DFT results

Compound; Case; Functional; Remark; Result
polar o-phase (Pca21) Hf0.5Zr0.5O2 (001) film with 12 layers of metal ions and vacuum on both sides; polar axis: c, ordering: alternate Hf and Zr planes, adsorbates per 26 Å²: 1 OH⁻ on positive face, 1 H⁺ on negative face; r2SCAN+rVV10; "the same calculation in HSE06 missed its lab check; sensitive to the arrangement of H; the k-mesh can miss a band edge"; "E_vac − E_VBM(bulk) at the positive polar surface 7.04 eV; ionisation potential from the bulk valence band maximum at the negatively polarised face 6.42 eV"
a free-standing (112) film of 8 cation layers cut from tetragonal (P42/nmc) HfO2; indexed on a 3.6 × 3.6 × 5.2 Å cell, with 1 H2O taken up on each face per 36 Å² cell; r2SCAN+rVV10; "not checked against measurements; it may have no barrier to the lower form; sensitive to the arrangement of H; only metastable; the k-mesh can miss a band edge"; "ionization potential (IP) at the face with the higher vacuum level 7.58 eV; surface ionization potential on the side where the vacuum level lies lower 7.40 eV; electron affinity of the surface with the higher vacuum level 2.78 eV; electron affinity of the surface with the lower vacuum level 2.60 eV; theoretical band gap Eg (counting any surface states) 4.8 eV"
polar o-phase (Pca21) ZrO2 (010) film with 6 layers of metal ions and vacuum on both sides; polar c axis, coverage of 1 HF per 27 Å² on each face; one-shot HSE06 on r2SCAN+rVV10 orbitals and geometries; "this method missed its lab check; sensitive to the arrangement of H; the k-mesh can miss a band edge"; IP (bulk VBM, average of both sides) 8.95 eV
free-standing (110) film of 10 cation layers cut from zinc blende (F-43m) GaN; pristine surface, indexed using lattice parameters 4.5, 4.5 and 4.5 Å; r2SCAN+rVV10; "not checked against measurements; the k-mesh can miss a band edge"; "IP (average of both sides) 5.99 eV; electron affinity referenced to the mean vacuum level of the two surfaces 4.08 eV; theoretical band gap Eg (counting any surface states) 1.9 eV"